When diffusion of W along the Σ9 (221)[1-10] symmetric tilt grain boundary of fcc Ir is calculated with DFT-PBEsol (remark: the same calculation in r2SCAN missed its lab check), the W_Ir–V_Ir pair migration barrier along [1-10] is 2.00 eV, the W_Ir–V_Ir pair migration barrier along [11-4] is 2.18 eV, the Em(W_i) along [1-10], interstitial or interstitialcy is 1.69 eV and the Em(W_i) along [11-4], interstitial or interstitialcy is 2.23 eV.